Computed values

Ti₅Be₂B₈ (Amm2); r²SCAN; net magnetic moment 0.0 μB per atom
PbBi₄Ta₂O₁₁Te (Pmc2₁); r²SCAN; net magnetic moment 0.0 μB per atom